We ran DD-PBE0 on Cu_i^{0} in AlInCaF6 (#149) (cell size N_atoms = 27) and found that its calculated occupied-unoccupied gap is 2.855 eV, its total spin magnetic moment of the cell is 1 μB and its largest atomic spin magnetic moment is 0.173 μB.
When Co substituting for Ta in TaTe4 (C2/c) (1 in 6) is calculated with TM (remark: doubtful: the moment doesn't fit the electron count, so bands are partly filled on this k-mesh), the calculated occupied-unoccupied gap is 0.000 eV.
We ran GGA-PBEsol on As_Sb (site 8 of 8) in Ga7InSb8 (#8) (1/24 substitution) and found that its calculated occupied-unoccupied gap is 0.000 eV.
When Te_Se (site 1 of 3) in Ti2Hf2S5Se3 (#6) (1/6 substitution) is calculated with r2SCAN+D3(BJ), the calculated occupied-unoccupied gap is 0.051 eV.
We ran HISS on ZrIBr2 (Amm2) and found that its calculated occupied-unoccupied gap is 1.258 eV.
We ran HSE12 on S substituting for Se (site 1 of 2) in Hg7Se2Te5 (Cm) (1 in 6) and found that its calculated occupied-unoccupied gap is 0.096 eV.
When P_Al^{0} (site 2 of 2) in AlIn2P3 (#6) (cell size N_atoms = 24) is calculated with GGA-PBEsol, the calculated occupied-unoccupied gap is 0.000 eV.
We ran LDA on AlGa3N3P (#6) and found that its calculated occupied-unoccupied gap is 0.000 eV.
We ran LAK on Te_Zn^{0} (next to 4 Te) in Zn2SeTe (#25) (cell size N_atoms = 24) and found that its calculated occupied-unoccupied gap is 0.000 eV.
When Cl_S (site 1 of 3) in SnPb5S3Se3 (#25) (1/12 substitution) is calculated with GGA-PBEsol, the calculated occupied-unoccupied gap is 0.000 eV.
We ran DD-r2SCANH on As_S in Cu2Rb2STe (#38) (1/6 substitution) and found that its calculated occupied-unoccupied gap is 2.179 eV, its total spin magnetic moment of the cell is 1 μB and its largest atomic spin magnetic moment is 0.327 μB.
We ran r²SCAN on CaInVF6 (P312) and found that its calculated occupied-unoccupied gap is 0.997 eV.